{"compound": "Zn substituting for Si at the Σ11 (113)[1-10] symmetric tilt grain boundary in fluorite CoSi2", "system": "1.07 at/nm² of solute", "method": "GGA-PBEsol", "remark": "not checked against measurements", "segregation energy from the same sort of site in bulk CoSi2 (negative if bound) (most stable site) [eV]": -0.97}